DFT results

r2SCAN+D3(BJ) run on TaMoSe3Te (P3m1) finished: ΔE_f = -0.72 eV/atom
DFT-PBEsol run on D019 Fe3Ga (P63/mmc) (remark: without LO-TO splitting) finished: ω_max(Γ) = 310 cm⁻¹